Simulation summary

Task: estimate the r2SCAN+rVV10 result for the (120) surface of Cu₃GeS₄ in Pmn2₁, #31.
Answer: work function Φ 5.66 eV

Task: estimate the r2SCAN+rVV10 result for BiGeSe3 in R3m.
Answer: shear modulus 10 GPa and tensile modulus 28 GPa